| compound | case | functional | remark | q_Bader of the reacting H atom at the transition state [e] | q_Bader of the reacting Hf atom at the transition state [e] |
|---|---|---|---|---|---|
| β-Si3N4(0001) with 6.0 OH and 6.0 NH per nm² | reaction O-H* + Hf(OtBu)4 → O-Hf(OtBu)3* + tBuOH (Hf(OtBu)4 = tetrakis(tert-butoxo)hafnium), 1.50 nm² cell | r2SCAN+rVV10 | the slab has a lower form | 0.64 | 2.65 |